Calculated properties

Q: What does vdW-DF give for the (010) surface of RuCoNi in P21/m (6.4 Å film)?
A: The DOS near EF (about ±0.2 eV) is 1.538 states/eV per atom, the spin polarization ratio near the Fermi energy is -6.85 % and the highest spin magnetic moment among all atomic sites is 1.615 μB.

Q: What does DFT (PBE) give for a neutral S-site vacancy in a sheet of TaS2 (under +4% of biaxial strain in its plane, 36-atom cell)?
A: The WF is 5.68 eV.

Q: What does SevenNet-0+D3(BJ) (machine-learned potential) give for a C substitutional on N in AlN in F-43m (1 in 27)?
A: The substitution energy is 4.03 eV.

Q: What does DFT (PBEsol) give for a neutral Nb vacancy in δ′-NbN in P63/mmc (36-atom cell)?
A: The DOS near EF (about ±0.4 eV) is 0.265 states/eV per atom.

Q: What does revPBE give for the (110) face of B2 NiMn in Pm-3m (10.1 Å film)?
A: The DOS near EF (about ±0.2 eV) is 0.578 states/eV per atom, the spin polarization ratio near the Fermi energy is -31.36 % and the highest spin magnetic moment among all atomic sites is 3.861 μB.

Task: estimate the DFT (PBEsol) result for Cs2AgSbCl6 double perovskite.
Answer: average high-frequency dielectric constant 4.845, static refractive index n(0) averaged over directions 2.201 and ne − no 0.000

Q: What does PET-OMat-S+D3(BJ) (machine-learned potential) give for TiSi4C5 in R3m?
A: The V/N is 10.8 A^3/atom.

Task: estimate the rSCAN result for CoNiSi4 in R-3m.
Answer: DOS near EF (about ±0.4 eV) 0.168 states/eV per atom